Calculated properties

According to rev-vdW-DF2, Mo(NH)(CO) adsorbed on Mo/N-terminated β-Mo2N(001) has a d(Mo_ads–N_surf), shortest of 2.01 angstrom, a d_min(Mo_ads-Mo_surf) of 2.50 angstrom, a d(C_ads–Mo_surf), shortest of 2.31 angstrom, a d(O_ads–Mo_surf), shortest of 2.21 angstrom, a d(N_ads–Mo_surf), shortest of 2.19 angstrom and an adsorbate Mo–C bond length of 2.02 angstrom.
At the r2SCAN+rVV10 level, Mo(NMe2)4 adsorbed on amorphous Si3N4 with 4.3 NH2 and 4.3 NH per nm² (coverage 0.86 × 10¹⁴ cm⁻², molecular state) (remark: partly dissociated, with a bond stretched by over 18%; one small patch, and a learned potential made the glass; the surface is metastable, as it has a lower form; a bond of the surface opens) shows a length of the shortest adsorbate-to-surface Mo-N bond of 2.33 angstrom, a length of the shortest adsorbate-to-surface N-Si bond of 1.82 angstrom, a largest change in Mo-N bond length on adsorption of 0.361 angstrom, a largest change in C-N bond length on adsorption of 0.025 angstrom and a largest change in C-H bond length on adsorption of -0.013 angstrom.